Calculated properties

[HSE06] C4H4CdN4O6 (P21/c), (001) surface, ending in H (out of HO) over H (out of HN), N, C, N, CH (out of CHO), C, H, C, C, H, C, CHO, N, O, C, N, HN, HO, O, N, Cd, O, 2 O, O, Cd, N, O, HO, HN, N, C, O, N and CHO, from the bulk band edges: ionization energy = 7.52 eV
[r²SCAN] cubic BaZrO3 (Pm-3m), (210) surface, ending in half a plane of BaO over ZrO2, from the bulk band edges: ionization energy = 4.75 eV
[r²SCAN] Zr2Si0.5Co0.5 (I4/mcm), disordered solid solution: mixing enthalpy ΔH_mix = 55.1 meV/atom, Ω (regular solution model) = 0.662 eV per shared site, ρ_calc = 6.57 g/cm^3, deviation from Vegard's law, (V − V_Vegard)/V_Vegard = 0.0 %
[r²SCAN] calcium nickel silicide CaNi2Si (P6_3/mmc), (0001) face, half a plane of Ca termination above Ni: work function Φ = 2.27 eV
[HSE06] lanthanum aluminum oxide La4Al2O9 (P2_1/c), Al-on-La antisite defect, on the 4e position, fractional coordinates 0.47, 0.58, 0.19: (0/−) acceptor level above the valence band = 5.34 eV, (0/−) acceptor level below the conduction band = 0.37 eV, (−/2−) double acceptor level above the valence band = 5.54 eV, (−/2−) double acceptor level below the conduction band = 0.18 eV
[HSE06] cubic Y2O3 (Ia-3), Ca on Y's site next to Ge on Y's site: (2+/+) double donor level above the valence band = 0.54 eV, (2+/+) double donor level below the conduction band = 5.12 eV, (+/0) donor level above the valence band = 0.96 eV, (+/0) donor level below the conduction band = 4.70 eV, (0/2−) transition level above the valence band = 3.95 eV, (0/2−) transition level below the conduction band = 1.71 eV
[r2SCAN with HSE06 band edges] zinc indium gallium oxide Zn3InGaO6 (R3m), substitutional F impurity at the O site, Wyckoff 3a (0, 0, 0.57), at the chemical potential limit that most favors the defect: formation energy E_f of the defect with charge +1 for a Fermi level at the top of the valence band = -2.35 eV, formation energy E_f of the defect with charge 0 for a Fermi level at the top of the valence band = 0.41 eV
[r2SCAN+rVV10] CrGeS3 (R-3): energy cost of exfoliation per unit area (ΔE_exf) = 20.4 meV/Å², E_exfoliation = 63 meV/atom, IE (monolayer) = 6.35 eV, electron affinity of the monolayer = 4.47 eV, overall nucleus-to-nucleus thickness of the 2D sheet = 3.11 angstrom
[r2SCAN with HSE06 band edges] rubidium sodium holmium fluoride Rb2NaHoF6 (I4/m), F vacancy defect, on the 4e position, fractional coordinates 0, 0, 0.26: zero-phonon line energy E_ZPL for capture of a hole by the defect with charge 0 = 7.03 eV, lattice relaxation energy for hole capture by the 0 charge state = 1.67 eV, mean phonon energy E_ph for capture of a hole by the 0 charge state = 32 meV, Huang–Rhys factor (lower bound) for hole capture in the 0 charge state = 52.3, classical activation energy for non-radiative capture of a hole by the defect with charge 0 = 4.29 eV, luminescence band maximum for radiative capture of a hole by the defect with charge 0 = 5.36 eV
[r²SCAN] zinc-blende BeS: NN Be–S separation = 2.11 angstrom
[r²SCAN] TiB (Pnma), (101) surface, ending in Ti over Ti and B: work function Φ = 3.09 eV
[r²SCAN] yttrium tantalum nitride YTa3N6 (P2_1/m), (10-3) face, N termination above N and N: energy of occupied surface states above the valence band maximum = 0.12 eV, mean tensile surface stress (τ_11 + τ_22)/2 = 3.1 N/m